Calculated properties

gas-phase reaction SiI3OCH(CH2N(CH3)2)(CH3) → SiI2OCH(CH2N(CH3)2)(CH3) + I; rev-vdW-DF2//PBE0-D3(BJ); molar reaction enthalpy at 298 K 232.2 kJ/mol
the gas-phase dissociative electron attachment e⁻ + AlH2(OSiH3) → AlH2 + SiH3O⁻; B2GP-PLYP-D3(BJ)//ωB97X-D3(BJ) (remark: not checked against measurements); thermochemical threshold Eth(0 K) 2.68 eV
gaseous BH(OEt)⁺, singlet, cation of: ethoxohydridoboron; ωB97X-D3(BJ); zero-point energy 2.253 eV
SiO₂/Si(001) stack (structure 3), O vacancy (charge 0; 0.4 Å into the Si from the interface; nearest its centre are Si at 1.4 Å, Si at 1.4 Å and O at 2.4 Å) in a stack; PBEsol on HSE06 geometries (remark: atoms' shifts narrowly missed their lab check; one small model of the interface); change in Si 2p binding energy on introducing the defect (initial-state model, 2-atom average at 4.2 Å from the defect centre) -0.02 eV